Calculated properties

According to transition-state theory on CCSD(T)//PBE0-D3(BJ), the gas-phase reaction Ge(OiPr)2 → GeH(OiPr) + Me2CO (remark: not checked against measurements; the saddle lies below the separated products) has a lg(k∞/s⁻¹) at T = 200 °C of -2.2, a lg(k∞/s⁻¹) at T = 300 °C of 0.6 and a lg(k∞/s⁻¹) at T = 400 °C of 2.5.
According to transition-state theory on PBE0-D3(BJ), the gas-phase reaction InH2Cl → InH + HCl (remark: not checked against measurements) has a lg(k∞/s⁻¹) at T = 200 °C of -5.4, a lg(k∞/s⁻¹) at T = 300 °C of -2.1 and a lg(k∞/s⁻¹) at T = 400 °C of 0.3.
According to transition-state theory on ωB97M(2)//PBE0-D3(BJ), the gas-phase reaction SiH3(NEt2) → SiH3(NHEt) + C2H4 (remark: not checked against measurements) has a lg(k∞/s⁻¹) at T = 200 °C of -18.9, a lg(k∞/s⁻¹) at T = 300 °C of -13.2 and a lg(k∞/s⁻¹) at T = 400 °C of -9.2.
At the transition-state theory on CCSD(T)//PBE0-D3(BJ) level, the gas-phase reaction GeMe3(NHEt) → GeHMe3 + HN=CHMe (remark: not checked against measurements) shows a lg(k∞/s⁻¹) at T = 200 °C of -21.7, a lg(k∞/s⁻¹) at T = 300 °C of -15.6 and a lg(k∞/s⁻¹) at T = 400 °C of -11.3.
According to transition-state theory on PBE0-D3(BJ), the gas-phase reaction SnH3(OtBu) → SnH3(OH) + Me2C=CH2 (remark: not checked against measurements) has a lg(k∞/s⁻¹) at T = 200 °C of -12.1, a lg(k∞/s⁻¹) at T = 300 °C of -7.5 and a lg(k∞/s⁻¹) at T = 400 °C of -4.3.
At the transition-state theory on r²SCAN-D4//PBE0-D3(BJ) level, the gas-phase reaction Cd(NMe2)2 → CdH(NMe2) + MeN=CH2 (remark: not checked against measurements) shows a lg(k∞/s⁻¹) at T = 200 °C of -4.8, a lg(k∞/s⁻¹) at T = 300 °C of -1.6 and a lg(k∞/s⁻¹) at T = 400 °C of 0.7.
At the transition-state theory on ωB97M(2)//PBE0-D3(BJ) level, the gas-phase reaction GeMe3(OEt) → GeHMe3 + MeCHO (remark: not checked against measurements) shows a lg(k∞/s⁻¹) at T = 200 °C of -16.0, a lg(k∞/s⁻¹) at T = 300 °C of -10.9 and a lg(k∞/s⁻¹) at T = 400 °C of -7.3.
According to transition-state theory on ωB97M-V//PBE0-D3(BJ), the gas-phase reaction WO(OiPr)4 → WO(OH)(OiPr)3 + propene (remark: not checked against measurements) has a lg(k∞/s⁻¹) at T = 200 °C of -10.9, a lg(k∞/s⁻¹) at T = 300 °C of -6.6 and a lg(k∞/s⁻¹) at T = 400 °C of -3.6.
At the transition-state theory on ωB97M(2)//PBE0-D3(BJ) level, the gas-phase reaction B(tBu)3 → BH(tBu)2 + Me2C=CH2 (remark: not checked against measurements) shows a lg(k∞/s⁻¹) at T = 200 °C of -1.3, a lg(k∞/s⁻¹) at T = 300 °C of 1.2 and a lg(k∞/s⁻¹) at T = 400 °C of 3.0.
According to transition-state theory on PBE0-D3(BJ), the gas-phase reaction Hf(NMe2)3(OEt) → HfH(NMe2)3 + MeCHO (remark: not checked against measurements; the saddle lies below the separated products; a lower saddle may have been missed) has a lg(k∞/s⁻¹) at T = 200 °C of -11.4, a lg(k∞/s⁻¹) at T = 300 °C of -7.2 and a lg(k∞/s⁻¹) at T = 400 °C of -4.2.
At the transition-state theory on PBE0-D3(BJ) level, the gas-phase reaction ZnHF → Zn + HF (remark: not checked against measurements) shows a lg(k∞/s⁻¹) at T = 200 °C of -15.8, a lg(k∞/s⁻¹) at T = 300 °C of -10.6 and a lg(k∞/s⁻¹) at T = 400 °C of -6.9.
At the transition-state theory on PBE0-D3(BJ)//ωB97M-V level, the gas-phase reaction WO2(OtBu)2 → WO2(OH)(OtBu) + Me2C=CH2 (remark: not checked against measurements) shows a lg(k∞/s⁻¹) at T = 200 °C of -5.2, a lg(k∞/s⁻¹) at T = 300 °C of -1.8 and a lg(k∞/s⁻¹) at T = 400 °C of 0.5.
At the transition-state theory on PBE0-D3(BJ) level, the gas-phase reaction In(NEt2)3 → InH(NEt2)2 + EtN=CHMe (remark: not checked against measurements) shows a lg(k∞/s⁻¹) at T = 200 °C of -2.9, a lg(k∞/s⁻¹) at T = 300 °C of -0.1 and a lg(k∞/s⁻¹) at T = 400 °C of 1.9.
At the transition-state theory on ωB97M-V//PBE0-D3(BJ) level, the gas-phase reaction InCl2(OEt) → InCl2(OH) + C2H4 (remark: not checked against measurements) shows a lg(k∞/s⁻¹) at T = 200 °C of -14.7, a lg(k∞/s⁻¹) at T = 300 °C of -9.7 and a lg(k∞/s⁻¹) at T = 400 °C of -6.2.
According to transition-state theory on r²SCAN-D4//PBE0-D3(BJ), the gas-phase reaction AlH2(OtBu) → AlH + tBuOH (remark: not checked against measurements) has a lg(k∞/s⁻¹) at T = 200 °C of -17.2, a lg(k∞/s⁻¹) at T = 300 °C of -11.8 and a lg(k∞/s⁻¹) at T = 400 °C of -8.0.
At the transition-state theory on r²SCAN-D4//PBE0-D3(BJ) level, the gas-phase reaction SiH3Ph → SiH2 + C6H6 (remark: not checked against measurements) shows a lg(k∞/s⁻¹) at T = 200 °C of -14.7, a lg(k∞/s⁻¹) at T = 300 °C of -9.7 and a lg(k∞/s⁻¹) at T = 400 °C of -6.1.
According to transition-state theory on ωB97M-V, the gas-phase reaction AlMe2(NEtMe) → AlMe2(NHMe) + C2H4 (remark: not checked against measurements) has a lg(k∞/s⁻¹) at T = 200 °C of -19.0, a lg(k∞/s⁻¹) at T = 300 °C of -13.3 and a lg(k∞/s⁻¹) at T = 400 °C of -9.2.
At the transition-state theory on r²SCAN-D4//PBE0-D3(BJ) level, the gas-phase reaction MoHCl3(PMe3)2 → MoCl2(PMe3)2 + HCl (remark: not checked against measurements; the products need a change of spin) shows a lg(k∞/s⁻¹) at T = 200 °C of -7.5, a lg(k∞/s⁻¹) at T = 300 °C of -3.8 and a lg(k∞/s⁻¹) at T = 400 °C of -1.2.
At the transition-state theory on CCSD(T)//PBE0-D3(BJ) level, the gas-phase reaction Zr(NMe2)3(NEtMe) → Zr(NHMe)(NMe2)3 + C2H4 (remark: not checked against measurements) shows a lg(k∞/s⁻¹) at T = 200 °C of -17.1, a lg(k∞/s⁻¹) at T = 300 °C of -11.8 and a lg(k∞/s⁻¹) at T = 400 °C of -8.1.
At the transition-state theory on ωB97M(2)//PBE0-D3(BJ) level, the gas-phase reaction RhHI2 → RhI + HI (remark: not checked against measurements; the saddle lies below the separated products; a ground state's spin is unsure; spin-orbit coupling is treated only roughly; the program warned about an electronic state; the products need a change of spin) shows a lg(k∞/s⁻¹) at T = 200 °C of -2.6, a lg(k∞/s⁻¹) at T = 300 °C of 0.7 and a lg(k∞/s⁻¹) at T = 400 °C of 3.0.
According to transition-state theory on r²SCAN-D4//PBE0-D3(BJ), the gas-phase reaction Hf(NHiPr)(NMe2)3 → Hf(NH2)(NMe2)3 + propene (remark: not checked against measurements) has a lg(k∞/s⁻¹) at T = 200 °C of -17.5, a lg(k∞/s⁻¹) at T = 300 °C of -12.1 and a lg(k∞/s⁻¹) at T = 400 °C of -8.3.
At the transition-state theory on ωB97M(2)//PBE0-D3(BJ) level, the gas-phase reaction AlMe2(NHiPr) → AlMe2(NH2) + propene (remark: not checked against measurements) shows a lg(k∞/s⁻¹) at T = 200 °C of -21.0, a lg(k∞/s⁻¹) at T = 300 °C of -15.0 and a lg(k∞/s⁻¹) at T = 400 °C of -10.8.
At the transition-state theory on ωB97M-V//PBE0-D3(BJ) level, the gas-phase reaction W(NEtMe)6 → W(NHMe)(NEtMe)5 + C2H4 (remark: not checked against measurements) shows a lg(k∞/s⁻¹) at T = 200 °C of -17.7, a lg(k∞/s⁻¹) at T = 300 °C of -12.3 and a lg(k∞/s⁻¹) at T = 400 °C of -8.5.
According to transition-state theory on ωB97M(2)//PBE0-D3(BJ), the gas-phase reaction Sb(OMe)3 → SbH(OMe)2 + HCHO (remark: not checked against measurements) has a lg(k∞/s⁻¹) at T = 200 °C of -9.4, a lg(k∞/s⁻¹) at T = 300 °C of -5.5 and a lg(k∞/s⁻¹) at T = 400 °C of -2.7.
According to transition-state theory on CCSD(T)//PBE0-D3(BJ), the gas-phase reaction TiCl3(OMe) → TiHCl3 + HCHO (remark: not checked against measurements; the saddle lies below the separated products) has a lg(k∞/s⁻¹) at T = 200 °C of -15.8, a lg(k∞/s⁻¹) at T = 300 °C of -10.6 and a lg(k∞/s⁻¹) at T = 400 °C of -6.9.
According to transition-state theory on PBE0-D3(BJ), the gas-phase reaction In(NMe2)3 → InH(NMe2)2 + MeN=CH2 (remark: not checked against measurements) has a lg(k∞/s⁻¹) at T = 200 °C of -4.4, a lg(k∞/s⁻¹) at T = 300 °C of -1.3 and a lg(k∞/s⁻¹) at T = 400 °C of 0.9.
According to transition-state theory on CCSD(T)//PBE0-D3(BJ), the gas-phase reaction SnH3(OEt) → SnH4 + MeCHO (remark: not checked against measurements) has a lg(k∞/s⁻¹) at T = 200 °C of -11.2, a lg(k∞/s⁻¹) at T = 300 °C of -6.9 and a lg(k∞/s⁻¹) at T = 400 °C of -3.9.
At the transition-state theory on ωB97M(2)//PBE0-D3(BJ) level, the gas-phase reaction AsH2(NEt2) → AsH + HNEt2 (remark: not checked against measurements; the products need a change of spin) shows a lg(k∞/s⁻¹) at T = 200 °C of -6.0, a lg(k∞/s⁻¹) at T = 300 °C of -2.7 and a lg(k∞/s⁻¹) at T = 400 °C of -0.3.
According to transition-state theory on ωB97M(2)//PBE0-D3(BJ), the gas-phase reaction W(NEt2)6 → WH(NEt2)5 + EtN=CHMe (remark: not checked against measurements) has a lg(k∞/s⁻¹) at T = 200 °C of -13.0, a lg(k∞/s⁻¹) at T = 300 °C of -8.4 and a lg(k∞/s⁻¹) at T = 400 °C of -5.1.
At the transition-state theory on r²SCAN-D4//PBE0-D3(BJ) level, the gas-phase reaction Ti(C5Me5)(OtBu)3 → Ti(C5Me5)(OH)(OtBu)2 + Me2C=CH2 (remark: not checked against measurements) shows a lg(k∞/s⁻¹) at T = 200 °C of -9.4, a lg(k∞/s⁻¹) at T = 300 °C of -5.4 and a lg(k∞/s⁻¹) at T = 400 °C of -2.5.
At the transition-state theory on CCSD(T)//PBE0-D3(BJ) level, the gas-phase reaction TeH(iPr) → Te + C3H8 (remark: not checked against measurements; the products need a change of spin) shows a lg(k∞/s⁻¹) at T = 200 °C of -4.5, a lg(k∞/s⁻¹) at T = 300 °C of -1.5 and a lg(k∞/s⁻¹) at T = 400 °C of 0.7.
According to transition-state theory on PBE0-D3(BJ), the gas-phase reaction GaH2(NEtMe) → GaH3 + MeN=CHMe (remark: not checked against measurements) has a lg(k∞/s⁻¹) at T = 200 °C of -2.9, a lg(k∞/s⁻¹) at T = 300 °C of -0.1 and a lg(k∞/s⁻¹) at T = 400 °C of 1.8.